Simulation summary

Q: What does DFT-PBEsol give for Rh₂W₅Ta (space group P4̄m2, No. 115)?
A: The formation energy from the elements is -0.01 eV per atom.